LiNa7B4O10 in #1 | MACE-MPA-0 (machine-learned potential) | E_f: -2.22 eV/atom
Sn2CuNi in #187 | TPSS (remark: doubtful: it includes the strain energy of another functional's geometry) | E_f: -0.14 eV/atom
YAlGe in I41md, on the lattice of LaAlGe | MS2 | density of states N(E) averaged over approximately E_F ± 0.2 eV: 0.226 states/eV per atom
ReMo2S3Se3, 2D sheet | DFT (PBE) | a-axis lattice constant: 3.243 Å | b-axis length: 17.08 Å | mean NN distance: 2.440 Å | thickness between the outermost atoms: 3.404 Å | distance from rhenium to the closest atom in its first coordination shell: 2.405 Å | longest Re–neighbour distance in the first coordination sphere: 2.542 Å
TaTiSi4 in #22, biaxially strained by -1.5% in the (001) plane | SevenNet-l3i5 (machine-learned potential) | V/N: 14.2 Å3/atom
Ni2Ir3CoSi3 in #156 | DFT (PBEsol) | density of states N(E) averaged over approximately E_F ± 0.2 eV: 0.787 states/eV per atom | spin polarization P close to the Fermi level: -8.24 % | largest on-site spin moment: 0.656 μB
NbTaLi2O6 in #148, biaxially strained by +1.5% in the (0001) plane | DFT (PBE) | strain energy per atom: 3.292 meV per atom | mean in-plane stress (negative in compression): 3.498 GPa
LiC12 in #191, -1.2% uniaxial deformation along [1-100] | PBE+D3(BJ) | mean transverse normal strain: 0.053 %